First-principles data

Formula, Case, Functional, Remark, Change in band position relative to the Fermi level in cation plane 7 on introducing the defect [eV], Change in band position relative to the Fermi level in cation plane 8 on introducing the defect [eV]
short-circuited Au(111)/Pca2_1-Hf0.5Zr0.5O2(001)/Au(111) heterostructure, "8 cation planes thick, ordered alloy, fcc Au strained to fit the film, abrupt single-domain model, polarization counted from cubic fluorite, polarized from bottom to top, with one O moved from the film's outermost layer into the electrode at the bottom interface, one per 79 Å², neutral cell, planes counted from the interface that the polarization points away from", r2SCAN+rVV10, not checked against measurements; an electrode reconstructed, -0.06, -0.08